Calculated properties

triiron aluminide [Fm-3m], uniaxial strain ∥ [110]: +1.5% / HSE06 hybrid DFT / magnetic moment: 1.99 μB per atom [measured: unstrained Fe3Al (Fm-3m): saturation moment per atom 1.3 μB]
Ru$_{9}$Al [P-6m2], ε$_{biax}$ = -1.5% in the (11-20) plane / rSCAN / DOS within ~0.2 eV of E$_{F}$: 0.749 states/eV per atom
C4H9N [P21/c], +4.5% shear strain between [100] and [010] / r2SCAN+D3(BJ) / ΔE vs. the undeformed cell: 0.330 meV atom⁻¹ / tangential stress: 0.273 GPa
Co$_{2}$FeSi [Fm-3m], +5.4% shear deformation between [001] and [110] / DFT (PBEsol) (remark: doubtful: the average over energy may be far from the value at the Fermi level itself, and can even change the other way) / DOS within ~0.2 eV of E$_{F}$: 1.213 states/eV per atom